We ran hybrid DFT (HSE06) on ScZrRuCo [P4mm] (+2.4% biaxial strain in the (100) plane, other dimensions held) and found that its density of states within about 0.2 eV of the Fermi level is 0.236 states/eV per atom, its mean Fermi velocity is 5.457 10⁵ m/s, its energy relative to the unstrained cell is 17.80 meV/atom and its mean in-plane stress, positive in tension is 7.874 GPa.

We ran DFT (r2SCAN) on AlMg2Zn3 [R-3m] ((0001) plane strained biaxially by +0.8%) and found that its density of states within about 0.2 eV of the Fermi level is 0.311 states/eV per atom, its energy relative to the unstrained cell is 0.843 meV/atom and its mean in-plane stress, positive in tension is 0.978 GPa.

We ran hybrid DFT (HSE06) on Al4Ga3Sr2Zn [P-4m2] (same cell size and shape as La2ZnGa3Al4) and found that its density of states within about 0.2 eV of the Fermi level is 0.157 states/eV per atom.

When RuGe2 [C2/m] (at 5 GPa) is calculated with DFT (PBEsol), the density of states within about 0.2 eV of the Fermi level is 0.211 states/eV per atom.

When HfMoRhZr [P4mm] (at a pressure of 9 GPa) is calculated with hybrid DFT (HSE06), the density of states within about 0.2 eV of the Fermi level is 0.598 states/eV per atom and the mean Fermi velocity is 4.362 10⁵ m/s.

When Au4PdSn [C2/m] is calculated with hybrid DFT (HSE06), the density of states within about 0.2 eV of the Fermi level is 0.258 states/eV per atom.

When AsIn5Sb4 [R3m] is calculated with DFT (PBEsol), the density of states within about 0.2 eV of the Fermi level is 0.047 states/eV per atom, the shear modulus (Hill average) is 21.05 GPa, the Young's modulus (Hill average) is 54.59 GPa, the elastic constant C11 is 76.58 GPa, the elastic constant C12 is 31.07 GPa and the elastic constant C13 is 26.29 GPa.

We ran BEEF-vdW on CN3TiW3 [P4mm] and found that its density of states within about 0.2 eV of the Fermi level is 0.459 states/eV per atom.